Calculations on Cd2Ge2PAs3 (space group C2) with DFT (PBEsol) yield a Hill-averaged shear modulus GH of 30.54 GPa, a Hill-averaged Young's modulus of 79.03 GPa, a highest Γ-point phonon frequency of the simulation cell of 353.6 cm-1, a νH of 0.294, a polycrystalline P-wave velocity of 4.420 km s⁻¹ and a transverse elastic wave velocity in the polycrystal of 2.387 km s⁻¹.